Computed values

r2SCAN+D3(BJ) gives C20H8N2S4 in No. 4 (at 3 GPa) a m_h* (harmonic average over directions) of 1.487 mₑ.
mTASK gives CsAgCdS2 in I-4m2 an optical reflectance for 589 nm light of 13.03 %, a refractive index at 589 nm of 2.130, an optical extinction coefficient at a wavelength of 589 nm of 0.000, a refractive index at 193 nm of 2.514 and an optical extinction coefficient at a wavelength of 193 nm of 0.634.